Simulation summary

zirconium platinum silicide ZrPtSi₂ (space group Cmcm, no. 63), arsenic-on-silicon substitution (3-fold site), 1 in 36 / r2SCAN meta-GGA / substitution energy E_sub: 0.84 eV
intermetallic Ti₃Zn₂Ga (space group P4/mmm, no. 123) / r2SCAN meta-GGA / electronic density of states near the Fermi level (within about 0.2 eV): 0.910 states/eV per atom
yttrium palladium silicide YPd₂Si (space group P6₃/mmc, no. 194), (101̄0) surface, 3.7 Å film / r2SCAN meta-GGA / electronic density of states near the Fermi level (within about 0.2 eV): 0.550 states/eV per atom
cesium chromium fluoride Cs₃CrF₆ (space group Fm3̄m, no. 225) / DFT (PBEsol) / elastic tensor component C11: 76.76 GPa / elastic tensor component C12: 14.55 GPa / elastic tensor component C44: 0.13 GPa / max. Γ phonon freq. (computed cell): 529.1 cm-1 / largest local spin magnetic moment μ_spin: 2.499 μ_B
titanium gallium nitride Ti₃Ga₂N (space group P4₁32, no. 213) / HSE06 hybrid DFT / electronic density of states near the Fermi level (within about 0.4 eV): 0.475 states/eV per atom
intermetallic TiRuRhZn (space group P4mm, no. 99), neutral zinc-on-ruthenium antisite defect, 32-atom cell / r2SCAN meta-GGA / mean outward relaxation of the nearest neighbours around the defect: 0.010 Å / maximum host-atom displacement: 0.067 Å
palladium nickel telluride Pd₂NiTe₆ (space group P3̄1m, no. 162), (101̄0) surface, 11.9 Å film / HSE06 hybrid DFT / calculated energy gap: 0.00 eV
copper zinc iodide Cu₂ZnI₄ (space group I4̄2m, no. 121), (101) surface, 15.9 Å film / HSE06 hybrid DFT / valence band maximum below the vacuum level: 6.22 eV
manganese rhenium cadmium germanide MnRe₅Cd₂Ge₄ (space group Cmmm, no. 65) / r2SCAN+rVV10 (remark: not the ground state) / electronic density of states near the Fermi level (within about 0.4 eV): 0.537 states/eV per atom / spin polarization P close to the Fermi level: -12.82 % / largest local spin magnetic moment μ_spin: 3.650 μ_B
kotulskite (PdTe) (space group P6₃/mmc, no. 194), neutral interstitial palladium, 32-atom cell / DFT (PBEsol) / electronic density of states near the Fermi level (within about 0.4 eV): 0.515 states/eV per atom
strontium hafnium tin oxide Sr₂HfSnO₆ (space group I4/m, no. 87) / DFT (PBEsol) / calculated maximum gap around the Fermi energy: 4.121 eV / calculated HOMO-LUMO energy gap ΔE_HL: 4.121 eV
Ti2HfNb2C5 (space group R3m), neutral Hf vacancy, 40-atom cell, from the pure elements / HSE06 hybrid DFT (remark: doubtful: it includes the strain energy of another functional's geometry) / formation enthalpy: 8.31 eV